diamond cubic Si [Fd-3m], Te on Si's site next to Te on Si's site, net spin 0 μB at charge +2 and 1 μB at charge +1
functional: r2SCAN meta-GGA
remark: it has rearranged away from the named sites; depends on the cell's size; such barriers missed their lab check, and real ones can be far lower
Marcus barrier for electron capture in charge state +2: 0.62 eV
nonradiative hole capture barrier in the Marcus approximation, charge state +1 before capture: 1.76 eV

bixbyite indium oxide [No. 206], substitutional rhodium impurity at the indium site, 6-fold O-coordinated In site, mean distance 2.18 Å, total magnetic moment 2 μB for q = +2 and 1 μB for q = +1
functional: HSE06 hybrid DFT
remark: the carrier changes its orbital on the way; the host also self-traps holes; such barriers missed their lab check, and real ones can be far lower
nonradiative hole capture barrier in the Marcus approximation, charge state +1 before capture: 0.03 eV

monoclinic hafnium oxide [No. 14], substitutional nitrogen impurity at the oxygen site complexed with a substitutional nitrogen impurity at the oxygen site, O sites: CN = 4 to Hf, d_avg = 2.20 Å, and CN = 4 to Hf, d_avg = 2.20 Å, M = 1 μB (q = -1), 0 μB (q = -2), metastable at q = -2
functional: HISS
remark: one charge is never the lowest (negative U); the pair isn't bound at some charges; the host also self-traps holes; such barriers missed their lab check, and real ones can be far lower
nonradiative hole capture barrier in the Marcus approximation, charge state -2 before capture: 0.38 eV

rutile titanium dioxide [No. 136], substitutional iron impurity at the titanium site, net magnetization 3 μB (q = +1), 4 μB (q = 0)
functional: HISS
remark: one charge is never the lowest (negative U); the spin is unsure; depends on the cell's size; the host also self-traps holes; from an extrapolated curve; such barriers missed their lab check, and real ones can be far lower
nonradiative hole capture barrier in the Marcus approximation, charge state 0 before capture: 0.12 eV

monoclinic gallium oxide, substitutional aluminum impurity at the gallium site complexed with an oxygen vacancy, with the O site 3-coordinated by Ga (⟨d⟩ = 1.91 Å) and the Ga site 6-coordinated by O (⟨d⟩ = 2.00 Å), net spin moment 1 μ_B at q = +1, 0 μ_B at q = 0, q = 0 metastable
functional: r2SCAN meta-GGA
remark: one charge is never the lowest (negative U); the pair isn't bound at some charges; the host also self-traps holes; such barriers missed their lab check, and real ones can be far lower
nonradiative hole capture barrier in the Marcus approximation, charge state 0 before capture: 0.06 eV

h-boron nitride [No. 194], hydrogen interstitial, net magnetization 1 μB (q = 0), 0 μB (q = -1)
functional: DD-r2SCAN
remark: one charge is never the lowest (negative U); the carrier moves to other atoms on the way, and a lower barrier may exist; such barriers missed their lab check, and real ones can be far lower
nonradiative hole capture barrier in the Marcus approximation, charge state -1 before capture: 0.86 eV

α-alumina, substitutional zinc impurity at the aluminum site, net magnetization 2 μB (q = +1), 1 μB (q = 0)
functional: HISS
remark: such barriers missed their lab check, and real ones can be far lower
nonradiative hole capture barrier in the Marcus approximation, charge state 0 before capture: 0.02 eV

wurtzite gallium nitride [No. 186], substitutional aluminum impurity at the gallium site complexed with a gallium vacancy, N↑ − N↓ equivalent to 2 μB at q = +1 and 3 μB at q = 0, higher-lying local minimum at q = +1
functional: HISS
remark: may be a broken-symmetry spin state; the spin is unsure; the carrier's state changes on the way, so the curve is extrapolated; the carrier changes its orbital on the way; such barriers missed their lab check, and real ones can be far lower
Marcus barrier for electron capture in charge state +1: 1.78 eV

HZO (HfZrO4) [No. 7], substitutional silicon impurity at the hafnium site complexed with an oxygen vacancy, at an O site coordinated by 2 Hf and 1 Zr (mean distance 2.11 Å), magnetic moment 0 μB in charge state +2 and 1 μB in charge state +1
functional: HSE06 hybrid DFT
remark: one charge is never the lowest (negative U); such barriers missed their lab check, and real ones can be far lower
Marcus barrier for electron capture in charge state +2: 0.01 eV

zinc-blende gallium arsenide [No. 216], arsenic vacancy complexed with a hydrogen interstitial, net magnetization 1 μB (q = +1), 0 μB (q = 0)
functional: HSE06 hybrid DFT
remark: one charge is never the lowest (negative U); one vibration describes it poorly; from an extrapolated curve; such barriers missed their lab check, and real ones can be far lower
Marcus barrier for electron capture in charge state +1: 0.04 eV
classical hole-capture energy barrier from the crossing of the configuration-coordinate curves, initial charge 0: 0.10 eV
nonradiative hole capture barrier in the Marcus approximation, charge state 0 before capture: 0.06 eV

IGZO (InGaZnO4) [No. 10], substitutional lithium impurity at the zinc site complexed with a substitutional tin impurity at the indium site, cation-ordered structure, In site coordinated by 6 O, average distance 2.19 Å, total magnetic moment 1 μB for q = +1 and 0 μB for q = 0, metastable configuration for q = +1
functional: HSE06 hybrid DFT
remark: the pair isn't bound at some charges; the carrier changes its orbital on the way; from an extrapolated curve; such barriers missed their lab check, and real ones can be far lower
Marcus barrier for electron capture in charge state +1: 0.77 eV
classical hole-capture energy barrier from the crossing of the configuration-coordinate curves, initial charge 0: 0.14 eV
nonradiative hole capture barrier in the Marcus approximation, charge state 0 before capture: 0.16 eV

cubic Y2O3 [Ia-3], Sb on Y's site, on the Y site with 6 O neighbours at a mean 2.28 Å, net spin 0 μB at charge +2 and 1 μB at charge +1
functional: DD-r2SCAN
remark: one charge is never the lowest (negative U); such barriers missed their lab check, and real ones can be far lower
Marcus barrier for electron capture in charge state +2: 0.05 eV

monoclinic ZrO2 [P21/c], Be on Zr's site, net spin 1 μB at charge -1 and 0 μB at charge -2
functional: HSE06 hybrid DFT
remark: it has rearranged away from the named sites; one charge is never the lowest (negative U); from an extrapolated curve; such barriers missed their lab check, and real ones can be far lower
Marcus barrier for electron capture in charge state -1: 1.66 eV

4H-silicon carbide [No. 186], substitutional boron impurity at the carbon site complexed with a silicon vacancy, at h-C and h-Si lattice sites, total magnetization 0 μB for q = +1 and 1 μB for q = 0
functional: HISS
remark: one charge is never the lowest (negative U); the same atoms are lower as another defect; the spin is unsure; it has rearranged away from the named sites; the carrier changes its orbital on the way; such barriers missed their lab check, and real ones can be far lower
Marcus barrier for electron capture in charge state +1: 0.11 eV
nonradiative hole capture barrier in the Marcus approximation, charge state 0 before capture: 1.59 eV

α-quartz SiO2 [P3221], N on O's site next to interstitial H, net spin 1 μB at charge -1 and 0 μB at charge -2, in a metastable form at charge -2
functional: r2SCAN meta-GGA
remark: one charge is never the lowest (negative U); the pair isn't bound at some charges; one vibration describes it poorly; from an extrapolated curve; such barriers missed their lab check, and real ones can be far lower
Marcus barrier for electron capture in charge state -1: 0.24 eV
nonradiative hole capture barrier in the Marcus approximation, charge state -2 before capture: 0.67 eV

antiferrodistortive strontium titanate, substitutional iridium impurity at the titanium site, net magnetization 2 μB (q = +1), 1 μB (q = 0)
functional: DD-r2SCAN
remark: the carrier changes its orbital on the way; depends on the cell's size; may include a distortion of the host itself; such barriers missed their lab check, and real ones can be far lower
Marcus barrier for electron capture in charge state +1: 0.29 eV
nonradiative hole capture barrier in the Marcus approximation, charge state 0 before capture: 0.27 eV

rutile SnO2 [P42/mnm], Mo on Sn's site, net spin 1 μB at charge +1 and 2 μB at charge 0
functional: r2SCAN meta-GGA
remark: one charge would lose its carrier to a band; from an extrapolated curve; such barriers missed their lab check, and real ones can be far lower
Marcus barrier for electron capture in charge state +1: 0.31 eV
nonradiative hole capture barrier in the Marcus approximation, charge state 0 before capture: 0.63 eV

2H-aluminum nitride, aluminum on the nitrogen site, net magnetization 2 μB (q = 0), 1 μB (q = -1)
functional: r2SCAN meta-GGA
remark: such barriers missed their lab check, and real ones can be far lower
Marcus barrier for electron capture in charge state 0: 0.21 eV

cuprite (cuprous oxide), hydrogen interstitial, N↑ − N↓ equivalent to 1 μB at q = 0 and 0 μB at q = -1, higher-lying local minimum at q = 0
functional: HSE06 hybrid DFT
remark: one vibration describes it poorly; such barriers missed their lab check, and real ones can be far lower
Marcus barrier for electron capture in charge state 0: 0.41 eV
nonradiative hole capture barrier in the Marcus approximation, charge state -1 before capture: 0.34 eV

zinc-blende InP [F-43m], As on In's site, net spin 0 μB at charge +2 and 1 μB at charge +1
functional: HSE06 hybrid DFT
remark: such barriers missed their lab check, and real ones can be far lower
Marcus barrier for electron capture in charge state +2: 0.19 eV
classical hole-capture energy barrier from the crossing of the configuration-coordinate curves, initial charge +1: 0.16 eV
nonradiative hole capture barrier in the Marcus approximation, charge state +1 before capture: 0.13 eV

zinc-blende GaP [F-43m], Cu on Ga's site, net spin 2 μB at charge 0 and 1 μB at charge -1
functional: HISS
remark: such barriers missed their lab check, and real ones can be far lower
nonradiative hole capture barrier in the Marcus approximation, charge state -1 before capture: 0.10 eV

magnesium oxide (MgO) [No. 225], oxygen self-interstitial, net magnetization 0 μB (q = 0), 1 μB (q = -1)
functional: HSE06 hybrid DFT
remark: one charge is never the lowest (negative U); from an extrapolated curve; such barriers missed their lab check, and real ones can be far lower
Marcus barrier for electron capture in charge state 0: 0.30 eV
nonradiative hole capture barrier in the Marcus approximation, charge state -1 before capture: 0.26 eV

cubic aluminum arsenide, aluminum vacancy, net magnetization 3 μB (q = 0), 2 μB (q = -1)
functional: HISS
remark: the spin is unsure; the carrier changes its orbital on the way; such barriers missed their lab check, and real ones can be far lower
Marcus barrier for electron capture in charge state 0: 0.88 eV
nonradiative hole capture barrier in the Marcus approximation, charge state -1 before capture: 0.27 eV

β-silicon nitride [No. 176], substitutional technetium impurity at the silicon site, net magnetization 0 μB (q = -1), 1 μB (q = -2)
functional: HISS
remark: the carrier changes its orbital on the way; such barriers missed their lab check, and real ones can be far lower
Marcus barrier for electron capture in charge state -1: 0.07 eV